Computed values

CdMg<sub>2</sub>Se<sub>3</sub> (Cc) by HSE => atomic volume 27.1 A^3/atom
ZrAl<sub>2</sub>PbO<sub>6</sub> (P-3m1), (10-10) slab, 6.0 Å thick layer by vdW-DF3-opt2 => calculated band gap 2.10 eV
ZnPdLa<sub>4</sub> (P4/mcc), (101) slab, 4.7 Å thick layer by WC (remark: doubtful: it includes the strain energy of another functional's geometry) => γ<sub>surf</sub> 1.03 J/m^2
Hf2SnSe5Te (Cm), neutral Se vacancy (site 4 of 5), 27-atom cell by rVV10 => density of states within about 0.4 eV of the Fermi energy 0.363 states/eV per atom